* K2Cd2F2Br3Cl (space group Pm): DFT-PBEsol formation energy referenced to the P21/m phases of KCdFCl₂ and KCdFBr₂ 2.275 meV per atom
* K₂Cd₂F₂BrCl₃ (space group Pm): PBEsol+D3 (remark: doubtful: it includes the strain energy of another functional's geometry) formation energy referenced to the P21/m phases of KCdFCl₂ and KCdFBr₂ 7.275 meV per atom